We ran hybrid DFT (HSE06) on Be substituting for Pd (site 2 of 2) in TiAl3-type Pd3In (I4/mmm) (1 in 24) and found that its substitution energy E_sub is 0.62 eV.
When Au1 Mg2 Sn1 (P4/mmm, no. 123) is calculated with r2SCAN+rVV10, the calculated VBM–CBM gap is 0.00 eV.
When a neutral Pt-on-Ga antisite (site 2 of 2) in Ga3 Mg1 Pt12 (P4/mmm, no. 123) (pure-element reservoirs, 32-atom supercell) is calculated with DFT (r2SCAN), the formation enthalpy is 2.13 eV.
When an ultrathin sheet of Cr1 In1 S3 is calculated with DFT (r2SCAN), the largest local magnetic moment (spin contribution) is 2.943 Bohr magnetons.